First-principles data

## mawbyite (H₂PbFe₂As₂O₁₀), Pt substituting for Fe, with 25% platinum
DFT-HSE06 results
remark: not the ground state
calculated energy of the lowest unoccupied state relative to the highest occupied state: 0.000 eV
net μ_spin per cell: 14 μB
largest atomic spin magnetic moment: 3.987 μB

## YSc₂InN₄ (P4mm), Zr substituting for Sc (site 2 of 2), 25% Zr-doped, under -0.75% (001) epitaxial strain
DFT-PBEsol results
calculated energy of the lowest unoccupied state relative to the highest occupied state: 0.000 eV

## Zn₅Se₄Te (R3m), Al substituting for Zn (site 4 of 5), with 20% aluminum
RPBE results
calculated energy of the lowest unoccupied state relative to the highest occupied state: 0.000 eV

## SiGe (Pm), neutral Si vacancy (site 4 of 4), 32-atom cell
GFN1-xTB (tight binding) results
calculated energy of the lowest unoccupied state relative to the highest occupied state: 0.000 eV

## wurtzite GaN (P63mc), neutral N interstitial, 36-atom cell
DFT-r2SCAN results
calculated energy of the lowest unoccupied state relative to the highest occupied state: 0.376 eV

## MgSn2SSe2 (P-3m1), neutral Mg vacancy, 24-atom cell
DFT-PBE results
calculated energy of the lowest unoccupied state relative to the highest occupied state: 0.183 eV

## InGa3S4 (P3m1), Cl substituting for S (site 1 of 4), 25% Cl
LDA (VWN) results
calculated energy of the lowest unoccupied state relative to the highest occupied state: 0.000 eV

## TiSnSe4 (P3m1), neutral Se vacancy (site 2 of 4), 24-atom cell
rVV10 results
calculated energy of the lowest unoccupied state relative to the highest occupied state: 0.000 eV

## CdZnO2 (P3m1), N substituting for O (next to 3 Cd and 1 Zn), under -2.4% of biaxial strain in the (0001) plane (on the ordered crystal's own axes), 25% N
DFT-HSE06 results
calculated energy of the lowest unoccupied state relative to the highest occupied state: 0.000 eV

## rutile HfO2 (P42/mnm), C substituting for O, 1 in 16
DFT-HSE06 results
calculated energy of the lowest unoccupied state relative to the highest occupied state: 0.000 eV
net μ_spin per cell: 2 μB
largest atomic spin magnetic moment: 0.775 μB

## Mg3NiF8 (P2/m), O substituting for F (site 2 of 4), 6.25% O
DFT-HSE06 results
calculated energy of the lowest unoccupied state relative to the highest occupied state: 2.744 eV
net μ_spin per cell: 5 μB
largest atomic spin magnetic moment: 1.794 μB

## Ba₂OI₂ (Ibam), P substituting for O, substitution level 1/10
HSEsol results
calculated energy of the lowest unoccupied state relative to the highest occupied state: 1.411 eV
net μ_spin per cell: 1 μB
largest atomic spin magnetic moment: 0.322 μB

## In₅AlAs₆ (P3m1), neutral Al self-interstitial, 36 atoms/cell
DFT-PBE results
calculated energy of the lowest unoccupied state relative to the highest occupied state: 0.000 eV

## TiSe2, sheet
DFT-PBEsol results
calculated energy of the lowest unoccupied state relative to the highest occupied state: 0.000 eV

## HgZnSeTe (R3m), Cu substituting for Zn, 1 in 7
DFT-HSE06 results
calculated energy of the lowest unoccupied state relative to the highest occupied state: 0.000 eV
largest atomic spin magnetic moment: 0.169 μB

## Ag4SeTe (Pc)
HSE06@PBE results
calculated energy of the lowest unoccupied state relative to the highest occupied state: 0.191 eV

## 2H-MoS₂, neutral S monovacancy, biaxial ε_∥ = +1.5% on (0001), 24 atoms/cell
PBE+D3(BJ) results
calculated energy of the lowest unoccupied state relative to the highest occupied state: 0.098 eV

## GeSi₇ (Amm2), neutral Si monovacancy (site 3 of 5), 32 atoms/cell
DFT-r2SCAN results
calculated energy of the lowest unoccupied state relative to the highest occupied state: 0.000 eV

## Si₈Ge₇Sn (Cm), neutral Sn on the Si site (site 5 of 8), 48 atoms/cell
DFT (LDA) results
calculated energy of the lowest unoccupied state relative to the highest occupied state: 0.125 eV

## InGaAl2As2Sb2 (Pm), S substituting for Sb (next to 2 Al, 1 Ga and 1 In), under +1.2% of biaxial strain in the (001) plane (on the ordered crystal's own axes), 25% S
r2SCAN+D3(BJ) results
calculated energy of the lowest unoccupied state relative to the highest occupied state: 0.000 eV

## WMoS2Te2 (P-6m2), under -1.6% of biaxial strain in the (0001) plane (on the ordered crystal's own axes)
DFT-HSE06 results
calculated energy of the lowest unoccupied state relative to the highest occupied state: 0.000 eV

## 8H-SiC, P substituting for C (site 2 of 4), with 12.5% phosphorus
DFT-HSE06 results
calculated energy of the lowest unoccupied state relative to the highest occupied state: 0.000 eV

## InGa₃TeSe₃ (P3m1), neutral Te on the In site, 32-atom supercell, -0.75% in-plane biaxial strain, (0001)-oriented in the ordered crystal's frame
DFT-PBE results
remark: doubtful: the moment doesn't fit the electron count, so bands are partly filled on this k-mesh
calculated energy of the lowest unoccupied state relative to the highest occupied state: 0.000 eV

## ZrGeTe₄ (Cmc2₁), neutral Ge on the Zr site, 36 atoms/cell
DFT-HSE06 results
calculated energy of the lowest unoccupied state relative to the highest occupied state: 0.381 eV